Calculated properties

ωB97X-D3(BJ) predicts that the gas-phase oxidative addition Pt(CH3)2(CO) + NH3 → PtH(CH3)2(NH2)(CO) (remark: a species has a lower, rearranged form) has a partial charge on the product's platinum atom (Hirshfeld scheme) of 0.41 e.

ωB97X-D3(BJ) gives the oxidative addition PtCl₂(CO)₂(g) + NH₃(g) → PtH(NH₂)Cl₂(CO)₂(g) a partial charge on the product's platinum atom (Hirshfeld scheme) of 0.46 e.